Calculated properties

r2SCAN predicts that the O atom (of those within 4 Å) whose 1s level changes most at interstitial H (charge -1) in amorphous InGaZnO₄ generated with a cooling rate of 3 K/ps (remark: such values missed their lab check; a learned potential made the glass; most sites include a lasting rearrangement of the glass; most sites probably have a lower form) has a size of the quadrupole coupling C_Q of ¹⁷O (mean over the 5 sites where it's bonded to 1 In and 2 Ga) of 5.11 MHz.